First-principles data

tetragonal RuO$_{2}$ (#136), V_Ru–C complex; PBEsol on rescaled r²SCAN geometries (remark: not checked against measurements; run without spin, though r2SCAN would give the crystal moments); log10 of the vacancy concentration per host atom required to trap 50% of the C at 100 °C: -55.4; log10 of the vacancy concentration per host atom required to trap 50% of the C at 400 °C: -30.8; log10 of the vacancy concentration per host atom required to trap 50% of the C at 800 °C: -19.4
cubic WN (#221), V_N–C complex; RPBE on rescaled r²SCAN geometries (remark: not checked against measurements); log10 of the vacancy concentration per host atom required to trap 50% of the C at 100 °C: -15.7; log10 of the vacancy concentration per host atom required to trap 50% of the C at 400 °C: -9.1; log10 of the vacancy concentration per host atom required to trap 50% of the C at 800 °C: -6.0